| crystal | space group | method | least direct gap by evGW0 [eV] |
|---|---|---|---|
| 1T-zirconium disulfide | P-3m1 | evGW0 from r²SCAN | 2.73 |
| rhombohedral O9Te4 | R-3 | evGW0 from r²SCAN | 4.54 |
| monoclinic AsSe3Tl | P21 | evGW0 from r²SCAN | 2.05 |
| monoclinic Ag2CdS3SiTe | Cm | evGW0 from r²SCAN | 2.00 |
| monoclinic MoO6Y2 | C2/c | evGW0 from r²SCAN | 4.52 |
| orthorhombic AlBaH5 | Pna21 | evGW0 from r²SCAN | 5.16 |
| rhombohedral AlGeTe | R-3m | evGW0 from r²SCAN | 1.49 |
| trigonal Mg2N2Sr | P-3m1 | evGW0 from r²SCAN | 3.47 |